Calculated properties

[rev-vdW-DF2] scission of surface-bound CNC(CH3)NC into surface-bound CH3CNC and CN on Ru(0001): C-N bond length in the transition state (breaking bond) = 2.01 angstrom, magnitude of the TS imaginary frequency with the slab atoms held fixed = 406 cm^-1, net QTAIM charge on the adsorbate in the transition state = -1.30 e, ZPE correction to the forward barrier = -0.09 eV
[r2SCAN meta-GGA] m-zirconia, rhodium atom occupying a zirconium lattice site (Rh_Zr), net spin 3 μB at charge +2 and 2 μB at charge +1 (remark: the same atoms are lower as another defect; such values missed their lab check): 1D effective phonon energy ħΩ, charge +2, +2/+1 CCD = 35 meV, relaxation energy in charge state +1, from the equilibrium geometry of charge state +2 = 0.67 eV, S_HR in charge state +1, from the geometry of charge state +2 = 14, 1D effective phonon energy ħΩ, charge +1, +2/+1 CCD = 37 meV, emission linewidth at 0 K for electron capture by the +2 charge state = 0.47 eV
[transition-state theory on rev-vdW-DF2//r²SCAN+rVV10] methylated amorphous SiO2 with 2.8 Si-CH3/nm² and 1.4 OH/nm² (model of SiOCH), HfI4 adsorbed, 1.45 nm² cell, gas at 10 Pa (remark: not checked against measurements; one patch of a glass that a learned potential made; the slab may have a lower form): log10(θ) at adsorption-desorption equilibrium for the intact molecule, 250 °C, reactions ignored = -7.8
[r²SCAN-D4//ωB97X-D3(BJ)] gas-phase dissociation InEt2Cl → InEt2 + Cl (remark: not checked against measurements): bond dissociation energy at 0 K = 4.31 eV
[r²SCAN+rVV10//rev-vdW-DF2] CH3Br adsorbate on the silicon-terminated (111) face of TiSi2 in the C54 structure (remark: the same calculation in rev-vdW-DF2 missed its lab check): adsorption energy E_ads (negative = bound) = -0.43 eV, formation energy taking CH4(g), HBr(g) and H2(g) as reference states = 0.42 eV
[r2SCAN meta-GGA] Al on W's site in a stack of monoclinic HfO2(010) between W(110) electrodes, in the electrode's outer plane at interface 1, at a site bonded to 2 O + 8 W, 9.4×10¹³ per cm² (remark: one site in one model; includes another atom's leaving its site; includes a wider rearrangement of the stack; not checked against measurements): formation energy at the electrode's Fermi level (against fcc Al and bcc W) = -1.21 eV
[B2GP-PLYP-D3(BJ)//ωB97X-D3(BJ)] the gas-phase ion-pair formation e⁻ + SnH2Et2 → SnHEt2⁺ + H⁻ + e⁻ (remark: not checked against measurements): thermochemical onset at 0 K = 9.10 eV
[r2SCAN meta-GGA] wurtzite ZnO with Be on 8.33% of the cation sites, (0001) film at -3% biaxial strain, one quasi-random Zn44Be4O48 cell (remark: not checked against measurements): basal-plane static dielectric constant at fixed strain = 8.28, ε_zz (static, z ∥ c) at constant strain = 9.01